Computed values

amorphous InGaZnO$_4$ cooled from the melt at 270 K/ps, Zn atom (bonded to 3 O and 1 H; to 3 O without the defect; 1.89 Å from the defect) at an O vacancy holding two H (charge 0; as two H on metals; the missing O was bonded to 2 In and 1 Ga; nearest metals Ga at 1.8 Å, In at 2.3 Å, Zn at 2.8 Å, In at 2.9 Å and Zn at 3.5 Å) / r2SCAN (remark: such values missed their lab check; a learned potential made the glass; includes a lasting rearrangement of the glass) / electric quadrupole interaction constant C_Q(⁶⁷Zn) 43.6 MHz / η (EFG) 0.53